First-principles data

dried amorphous SiO2 surface with strained, exposed Si and a free OH density of 1.4 nm⁻², C atom (bonded to 3 H and C; 3.8 Å above the adsorbate-free surface's top heavy atom; one of 2 alike) of intact adsorbed SiH2(NEt2)2, coverage 0.69 per nm²
functional: r2SCAN+rVV10
remark: one small patch, and a learned potential made the glass; the surface is metastable, as it has a lower form; at best metastable, as a reacted form is lower
bond length d(C-H): 1.09 Å
C-C bond distance: 1.52 Å